Simulation summary

LDA gives GaAl2B2As5 in R3m a computed electronic band gap of 0.26 eV.